Simulation summary

compound  theory  remark  log10 of the forward rate constant in s⁻¹ (200 °C)  log10 of the forward rate constant in s⁻¹ (300 °C)  log10 of the forward rate constant in s⁻¹ (400 °C)  log10 of the backward rate constant in s⁻¹ (300 °C, per site at unit coverages)
elementary step CH$_{3}$CHCH* + * → CH$_{3}$CCH* + H* on Ni(111)  harmonic transition-state theory on r²SCAN+rVV10//rev-vdW-DF2  the same calculation in rev-vdW-DF2 missed its lab check on barriers  10.3  10.7  11.0  4.6